Simulation summary

* ScHfFeGe2 (space group C2/m): PBEsol mean density of states in a window of roughly ±0.2 eV centred on EF 0.685 states/eV per atom, Hill shear modulus 77.51 GPa, polycrystalline Young's modulus (Hill) 197.1 GPa, νH 0.271, longitudinal sound speed in the polycrystalline material 5.329 km/s, transverse sound velocity vt of the polycrystalline aggregate 2.985 km/s
* A15 Ti3Ir (space group Pm-3n), -1% axial strain in the [001] direction: PBEsol mean density of states in a window of roughly ±0.2 eV centred on EF 1.340 states/eV per atom, ΔE vs. the undeformed cell 0.202 meV per atom, uniaxial stress σ (positive in tension) -0.521 GPa
* Al5N3PAs (space group R3m): LAK mean density of states in a window of roughly ±0.2 eV centred on EF 0.081 states/eV per atom
* Sc4CAs2 (space group I4/mmm), at the lattice parameters of Sc4CSb2: OFR2 mean density of states in a window of roughly ±0.2 eV centred on EF 0.961 states/eV per atom
* SrRh2O6 (space group P-31m): PBEsol mean density of states in a window of roughly ±0.2 eV centred on EF 0.873 states/eV per atom, DOS spin polarization near EF 14.37 %, max. atomic spin moment ms 0.235 μB
* Ti3MoRu2 (space group P4/mmm): LDA mean density of states in a window of roughly ±0.2 eV centred on EF 0.657 states/eV per atom
* MoCu3Co2 (space group P-6m2): PBEsol mean density of states in a window of roughly ±0.2 eV centred on EF 0.951 states/eV per atom, DOS spin polarization near EF -45.98 %, max. atomic spin moment ms 1.619 μB
* CrIn (space group P4/nmm): PBEsol (remark: not the ground state; doubtful) mean density of states in a window of roughly ±0.2 eV centred on EF 1.023 states/eV per atom, mean carrier speed at the Fermi energy 3.365 10⁵ m/s